DFT results

[r²SCAN+rVV10 with HSE06 band edges] InSb, Ta_In, with the pure elements as reservoirs (remark: an unsure finite-size correction; not checked against measurements): formation energy with Fermi level in mid gap = 2.57 eV, most stable charge with Fermi level in mid gap = 1 e
[rev-vdW-DF2 with HSE06 band edges] orthorhombic Ta₃N₅, Crᵢ, with the pure elements as reservoirs (remark: a lower state may be missing; not checked against measurements): formation energy with Fermi level in mid gap = -0.45 eV, most stable charge with Fermi level in mid gap = 3 e
[r²SCAN+rVV10 with HSE06 band edges] rhombohedral Sb2Te3 in R-3m, La on Sb's site, with the pure elements as reservoirs (remark: an unsure finite-size correction; not checked against measurements): formation energy with Fermi level in mid gap = -3.64 eV, most stable charge with Fermi level in mid gap = 0.00 e
[r²SCAN+rVV10 with HSE06 band edges] gamma-InSe in R3m, Sb on Se's site, on the 3a site with 3 In neighbours at a mean 2.65 Å, with the pure elements as reservoirs (remark: not checked against measurements): formation energy with Fermi level in mid gap = 1.84 eV, most stable charge with Fermi level in mid gap = -1 e
[HSE] A-La₂O₃, Moᵢ, with the pure elements as reservoirs (remark: a lower state may be missing; a hybrid suits this metal reservoir poorly; not checked against measurements): formation energy with Fermi level in mid gap = 2.85 eV, most stable charge with Fermi level in mid gap = 3 e, formation energy with Fermi level at valence band top (charge +4) = -7.26 eV, formation energy with Fermi level at valence band top (charge +3) = -5.06 eV, formation energy with Fermi level at valence band top (charge +2) = -2.07 eV, formation energy with Fermi level at valence band top (charge +1) = 1.02 eV
[rev-vdW-DF2 with HSE06 band edges] ordered Sc₀.₁₂₅Al₀.₈₇₅N in No. 8, Zn_Al, an ordered alloy, on the 2a site with 4 N neighbours at a mean 1.91 Å, with the pure elements as reservoirs (remark: not checked against measurements): formation energy with Fermi level in mid gap = 3.08 eV, most stable charge with Fermi level in mid gap = -1 e
[HSE] GeAsSe in No. 52, B_Se, with the pure elements as reservoirs (remark: not checked against measurements): formation energy with Fermi level in mid gap = 3.09 eV, most stable charge with Fermi level in mid gap = 0.00 e, formation energy with Fermi level at valence band top (charge +1) = 2.70 eV, formation energy with Fermi level at valence band top (charge 0) = 3.09 eV, formation energy with Fermi level at valence band top (charge -1) = 4.40 eV, formation energy with Fermi level at valence band top (charge -3) = 8.79 eV
[rev-vdW-DF2 with HSE06 band edges] tetragonal PbTiO3 in P4mm, C on Pb's site, with the pure elements as reservoirs (remark: not checked against measurements): formation energy with Fermi level in mid gap = 2.72 eV, most stable charge with Fermi level in mid gap = 2 e